Computed values

DFT-PBEsol run on GaInAsSb [R3m], +1.5% uniaxial strain along [11-20], other dimensions held finished: energy difference ΔE with respect to the unstrained lattice = 1.833 meV atom⁻¹, uniaxial normal stress (compression negative) = 1.385 GPa
DFT-PBE run on ZnCdS2 [P-4m2], -1% biaxial strain in the (110) plane finished: energy difference ΔE with respect to the unstrained lattice = 1.118 meV atom⁻¹, mean in-plane stress (negative in compression) = -0.675 GPa
DFT-PBE run on Fe [I4/mmm], -3% biaxial strain in the (100) plane (remark: doubtful) finished: energy difference ΔE with respect to the unstrained lattice = 32.65 meV atom⁻¹
PET-MAD-S 1.6 (machine-learned potential) run on TiHfO4 [Pmmm], +2% biaxial strain in the (001) plane, other dimensions held finished: energy difference ΔE with respect to the unstrained lattice = 17.20 meV atom⁻¹, mean in-plane stress (negative in compression) = 11.45 GPa
PET-OMat-S (machine-learned potential) run on Bi2SSeTe, sheet, +0.75% biaxial strain in its plane finished: energy difference ΔE with respect to the unstrained lattice = 0.731 meV atom⁻¹, average in-plane stress (tensile positive) = 0.497 N/m
MACE-MPA-0 (machine-learned potential) run on FeCoSi4 [R-3m], +2.4% biaxial strain in the (0001) plane finished: energy difference ΔE with respect to the unstrained lattice = 13.04 meV atom⁻¹, mean in-plane stress (negative in compression) = 6.500 GPa
DFT-PBEsol run on CdSn4S5 [I4/mmm], +1.5% biaxial strain in the (001) plane finished: energy difference ΔE with respect to the unstrained lattice = 4.229 meV atom⁻¹, mean in-plane stress (negative in compression) = 1.980 GPa
DFT (r2SCAN) run on MgZn4O5 [C2/m], +1.5% uniaxial strain along [001] finished: energy difference ΔE with respect to the unstrained lattice = 1.800 meV atom⁻¹, uniaxial normal stress (compression negative) = 4.021 GPa
PET-OMat-S+D3(BJ) (machine-learned potential) run on NiNaKF4 [Fmm2], +1% biaxial strain in the (110) plane finished: energy difference ΔE with respect to the unstrained lattice = 0.830 meV atom⁻¹, mean in-plane stress (negative in compression) = 0.909 GPa
PET-OMat-S (machine-learned potential) run on Zn2Ni7CoLa2 [P-6m2], +3% biaxial strain in the (0001) plane finished: energy difference ΔE with respect to the unstrained lattice = 16.70 meV atom⁻¹, mean in-plane stress (negative in compression) = 5.655 GPa
GFN1-xTB (tight binding) run on Al2Ga2In3P7 [R3m], +2.4% biaxial strain in the (10-10) plane finished: energy difference ΔE with respect to the unstrained lattice = 10.49 meV atom⁻¹, mean in-plane stress (negative in compression) = 2.914 GPa
DFT-PBE run on InSc4N5 [I4/mmm], -0.75% biaxial strain in the (001) plane finished: energy difference ΔE with respect to the unstrained lattice = 1.772 meV atom⁻¹, mean in-plane stress (negative in compression) = -3.053 GPa
PET-MAD-S 1.6 (machine-learned potential) run on TiHfSrBaO6 [F-43m], -1.6% biaxial strain in the (001) plane finished: energy difference ΔE with respect to the unstrained lattice = 8.163 meV atom⁻¹, mean in-plane stress (negative in compression) = -6.365 GPa
DFT-PBEsol run on Bi2O2Se [I4/mmm], +4.5% uniaxial strain along [001] finished: energy difference ΔE with respect to the unstrained lattice = 11.25 meV atom⁻¹, uniaxial normal stress (compression negative) = 4.514 GPa
PBEsol+D3(BJ) run on GeS, sheet, +0.5% biaxial strain in its plane (remark: doubtful: it relaxed to a cell whose proportions differ from the given one's by over 8%) finished: energy difference ΔE with respect to the unstrained lattice = 0.464 meV atom⁻¹, average in-plane stress (tensile positive) = 0.436 N/m
GFN1-xTB (tight binding) run on SnSi4C5 [Imm2], -1.5% biaxial strain in the (001) plane finished: energy difference ΔE with respect to the unstrained lattice = 5.534 meV atom⁻¹, mean in-plane stress (negative in compression) = -5.167 GPa
DFT (LDA) run on AlSc2InN4 [P-4m2], +1.5% biaxial strain in the (001) plane, other dimensions held finished: energy difference ΔE with respect to the unstrained lattice = 6.369 meV atom⁻¹, mean in-plane stress (negative in compression) = 5.022 GPa
DFT-PBE run on Ga-I, -0.5% biaxial strain in the (100) plane (remark: doubtful: the k-mesh, or the interpolation on it, may be too coarse) finished: energy difference ΔE with respect to the unstrained lattice = 0.292 meV atom⁻¹, mean in-plane stress (negative in compression) = -0.519 GPa
DFT-PBE run on Ta2YLaO8 [C2], -0.75% biaxial strain in the (001) plane finished: energy difference ΔE with respect to the unstrained lattice = 0.826 meV atom⁻¹, mean in-plane stress (negative in compression) = -1.379 GPa
MACE-MPA-0 (machine-learned potential) run on LiAuO [Fddd], -1.5% uniaxial strain along [100] finished: energy difference ΔE with respect to the unstrained lattice = 0.817 meV atom⁻¹, uniaxial normal stress (compression negative) = -1.314 GPa
PET-OMat-S (machine-learned potential) run on NiW [P4/mmm], -3.6% biaxial strain in the (001) plane finished: energy difference ΔE with respect to the unstrained lattice = 28.70 meV atom⁻¹, mean in-plane stress (negative in compression) = -10.13 GPa
rigid-ion Morse (force field) run on cubic BaSnO3 [Pm-3m], +2% biaxial strain in the (111) plane, other dimensions held finished: energy difference ΔE with respect to the unstrained lattice = 12.37 meV atom⁻¹, mean in-plane stress (negative in compression) = 6.730 GPa
PET-MAD-S 1.6 (machine-learned potential) run on SnTiSr2O6 [Fm-3m], +1% biaxial strain in the (001) plane finished: energy difference ΔE with respect to the unstrained lattice = 2.730 meV atom⁻¹, mean in-plane stress (negative in compression) = 3.412 GPa
DFT-PBEsol run on hexagonal La2O3 [P-3m1], -4.5% biaxial strain in the (11-20) plane finished: energy difference ΔE with respect to the unstrained lattice = 33.72 meV atom⁻¹, mean in-plane stress (negative in compression) = -7.669 GPa